| Formula | Space group | Case | Functional | Remark | Result |
|---|---|---|---|---|---|
| clean AlN(10$\bar{1}$0) surface | - | surface N atom (bonded to H and 3 Al; level with the adsorbate-free surface's top heavy atom) beside reacted EtSH (split into C2H5S (on Al) and H (on N)), surface coverage 1.08 nm⁻² | HSE06 ΔSCF on r²SCAN+rVV10 geometries | its lab check passed, but had no case like this; other products may be lower | core-level N 1s binding energy (from the vacuum level of the adsorbate-free surface, calibrated to one measured line) 402.37 eV; core-level N 1s binding-energy shift (relative to the substrate's own line) 1.25 eV |
| WO$_{3}$ | P2$_{1}$/c | P-on-O substitution, 4e position, CN = 2 (W), average neighbour distance 1.97 Å | hybrid DFT (HSE06) | a lower state may be missing; not converged with the cell's size; the host's gap is unsure; not checked against measurements | transition level above valence band (+3/+2) 2.92 eV; transition level below conduction band (+3/+2) 0.19 eV |